First-principles data

When a surface Rh atom (bonded to 9 Rh, and to 2 C of the adsorbate; 0.2 Å above the adsorbate-free surface's top heavy atom; one of 2 alike) beside reacted MgCp2 (split into C5H5Mg (on Rh) and C5H5 (on Rh)) on bare Rh(111) (coverage 1.01 per nm²) is calculated with r2SCAN ΔSCF on r2SCAN+rVV10 geometries (remark: its lab check passed, but had no case like this; other products may be lower), the core-level Rh 3d5/2 binding energy (from the Fermi level, calibrated to one measured line) is 307.15 eV, the core-level Rh 3d5/2 binding-energy shift (relative to the substrate's own line) is -0.07 eV, the initial-state part of the Rh 3d5/2 shift (relative to the substrate's own line) is -0.32 eV and the final-state (screening) part of the Rh 3d5/2 shift (relative to the substrate's own line) is 0.25 eV.